DFT results

r²SCAN gives TiRh5 in Cmmm a density of 11.20 g/cm³, an energy above competing phases of 23 meV/atom, a cohesive energy of 5.75 eV/atom and a states at Fermi level of 1.05 per eV per atom.
r²SCAN gives Ti15RuN8 in Imm2 a density of 5.29 g/cm³, an energy above competing phases of 122 meV/atom, a cohesive energy of 6.16 eV/atom and a states at Fermi level of 0.46 per eV per atom.
r²SCAN predicts that PuRh3 in Pm-3m has a density of 14.15 g/cm³, an energy above competing phases of -59 meV/atom, a cohesive energy of 5.41 eV/atom and a states at Fermi level of 0.83 per eV per atom.
r²SCAN gives Zr8C4N3 in R-3m a density of 6.73 g/cm³, an energy above competing phases of 20 meV/atom, a cohesive energy of 7.41 eV/atom and a states at Fermi level of 0.25 per eV per atom.
r2SCAN+D4 gives Ga2ZrI6 in R-3 a density of 4.74 g/cm³ and an energy above competing phases of 18 meV/atom.
r²SCAN gives HfVSi in P4/nmm a density of 9.01 g/cm³, an energy above competing phases of -86 meV/atom, a cohesive energy of 6.04 eV/atom and a states at Fermi level of 0.39 per eV per atom.
r²SCAN gives Zr8N5 in P-4m2 a density of 6.82 g/cm³, an energy above competing phases of 31 meV/atom, a cohesive energy of 6.87 eV/atom and a states at Fermi level of 0.44 per eV per atom.
r²SCAN gives Heusler GdAu2In a density of 12.92 g/cm³, an energy above competing phases of -31 meV/atom, a cohesive energy of 4.06 eV/atom and a states at Fermi level of 0.41 per eV per atom.
r2SCAN+U predicts that Na2CrO4 in Cmcm has a density of 2.84 g/cm³ and an energy above competing phases of -117 meV/atom. As measured, it has a density of 2.723 g/cm³ (orthorhombic, 298 K).
r2SCAN+rVV10 predicts that CuAlP2S6 in P21 has a density of 2.88 g/cm³, an energy above competing phases of -5 meV/atom and a cohesive energy of 3.90 eV/atom.
r2SCAN+rVV10 predicts that BiIr2O6 in P-31m has a density of 10.04 g/cm³, an energy above competing phases of 84 meV/atom and a cohesive energy of 4.85 eV/atom.
r2SCAN+U predicts that spinel MgMn2O4 in I41/amd has a density of 4.30 g/cm³ and an energy above competing phases of -5 meV/atom.
r2SCAN+rVV10 predicts that BaAg2PbS3 in P21/c has a density of 6.20 g/cm³, an energy above competing phases of 66 meV/atom and a cohesive energy of 3.87 eV/atom.
r²SCAN gives K2Mg2O3 in P21/c a density of 2.77 g/cm³, an energy above competing phases of 23 meV/atom and a cohesive energy of 4.13 eV/atom.
GGA-PBEsol predicts that Ti6ZnSn in P-6m2 has a density of 5.90 g/cm³, an energy above competing phases of 23 meV/atom and a states at Fermi level of 0.59 per eV per atom.
r²SCAN predicts that Nb5Si3 in P63/mcm has a density of 7.02 g/cm³, an energy above competing phases of 107 meV/atom, a cohesive energy of 6.40 eV/atom and a states at Fermi level of 0.51 per eV per atom. As measured, Nb5Si3 (P63/mcm) has a density of 7.05 g/cm³ (hexagonal, stabilized by carbon, nitrogen and boron).